Within rev-vdW-DF2, the band of the bend of SiH bonded to two Cl and Si (the higher in wavenumber of 2 such; one mode per cell) at the reacting site after the step SiH2Cl2(g) → SiHCl2* + H* (at the two atoms of one dimer (bare Si and bare Si)) on clean Si(001)-2×1 (2.4 nm² cell) (remark: not checked against measurements; the product may have lower forms) is found to have an infrared intensity (per cell, field normal to the surface) of 0.0 km/mol.
Within HSE06 on r2SCAN geometries, an O atom (neighbours Ga at 1.88 Å (which has 4 O), Zn at 2.11 Å (5 O), In at 2.19 Å (5 O), In at 2.19 Å (4 O); 4.16 Å from the defect) at an O vacancy holding one H (charge 0; as H on metal; the missing O was bonded to 2 In and 1 Zn; nearest metals In at 2.0 Å, Zn at 2.1 Å, In at 2.6 Å, Ga at 3.2 Å and Ga at 3.3 Å) in amorphous InGaZnO$_{4}$ quenched at 270 K/ps (remark: not checked against measurements; a learned potential made the glass; it may ionize in a larger cell; this form is never the stable one in HSE06) is found to have an isotropic ¹⁷O hyperfine coupling of -97.0 MHz, a principal ¹⁷O hyperfine value (smallest in size) of -87.0 MHz, a principal ¹⁷O hyperfine value (middle in size) of -87.0 MHz and a principal ¹⁷O hyperfine value (largest in size) of -116 MHz.
The reaction Et* + H* → C2H6 (ligand's removal by adsorbed hydrogen; following C2H6 → Et* + H*) on bare W(110) (1.13 nm² cell) was studied in rev-vdW-DF2//r2SCAN+rVV10 (remark: not checked against measurements), where its reaction energy (to the separated products) equals 1.00 eV, its reaction energy (to the adsorbed products, before desorption) equals 0.77 eV and its desorption energy of the gaseous product equals 0.24 eV.
Within PBE0-D3(BJ)//ωB97X-D3(BJ), the gas-phase protolysis YCp3 + HCOOH → Y(HCOO)Cp2 + CpH (remark: the same calculation in ωB97M-V missed its lab check on activation energies) is found to have an activation enthalpy at 298 K (from separated reactants, singlet path) of -33.0 kJ/mol.
Within r2SCAN-D4//ωB97X-D3(BJ), the gas-phase dissociation PMe2(NEtMe) → PMe(NEtMe) + CH3 (remark: not checked against measurements) is found to have a bond dissociation energy at 0 K of 2.65 eV.
Within r2SCAN-D4//ωB97X-D3(BJ), the gas-phase reaction Mo(CH$_{2}$CHCH$_{2}$)$_{4}$ + CH$_{3}$OH → Mo(CH$_{2}$CHCH$_{2}$)$_{3}$(CH$_{3}$O) + CH$_{3}$CHCH$_{2}$ (remark: the same calculation in ωB97M-V missed its lab check on activation energies) is found to have an activation enthalpy at 298 K (from separated reactants, singlet path) of 39.7 kJ/mol.
the intermediate in the aqueous cleavage of the Si-O bond of Si(CH2OH)(OH)2-OSiH3 (a cluster model of a low-k film or a silane's monolayer) by water (3 further explicit waters, in pure water, associative path; at this point: adduct) was studied in B3LYP-D4/C-PCM, where its Si-O distance (bond to the leaving group) equals 1.796 Å.
Within r2SCAN with semicore states, a Ga atom (bonded to 5 O at 1.91 to 2.09 Å) in amorphous 4:1:1 indium-gallium-zinc oxide (pristine, quenched model 5) (remark: such values missed their lab check; a learned potential made the glass) is found to have a quadrupole coupling C_Q of ⁷¹Ga of -14.4 MHz.